Calculated properties

According to TASK, a sheet of Te2Se [R3m, No. 160] (2 layers thick) (remark: doubtful) has an ionization potential of 5.82 eV.
At the r2SCAN level, LaCuO3 (010) [Ama2, No. 40] (19.0 Å thick layer) shows an ionization potential of 4.87 eV.